Computed values

With DFT-PBE, we obtain for HgAlGaS4 (I-4) (1:1 superlattice) (remark: doubtful: it includes the strain energy of another functional's geometry) a heat of formation of -0.68 eV atom⁻¹.
With MACE-MPA-0 (machine-learned potential), we obtain for LiSbS2 (P4/mmm) a heat of formation of -0.63 eV atom⁻¹.
Calculations on antiperovskite Ti3InC (Pm-3m) with PET-OMAD-S (machine-learned potential) yield a heat of formation of -0.63 eV atom⁻¹.
Calculations on Mn6Zn2CN (P4/mmm) with DFT-PBE yield a heat of formation of -0.14 eV atom⁻¹.
With PET-OMat-S (machine-learned potential), we obtain for Mg3SSe2 (I-4m2) a heat of formation of -1.30 eV atom⁻¹.
Calculations on CrSiMo2N4 (P-6m2) (1:1 superlattice) with DFT-PBE (remark: doubtful: it includes the strain energy of another functional's geometry) yield a heat of formation of -0.20 eV atom⁻¹.
Calculations on ordered KTa0.5Nb0.5O3 (R3m) with BLYP yield a heat of formation of -2.82 eV atom⁻¹.
Calculations on potassium hexabromoselenate (K2SeBr6) (Fm-3m) with SCAN (remark: doubtful: it includes the strain energy of another functional's geometry) yield a heat of formation of -1.14 eV atom⁻¹.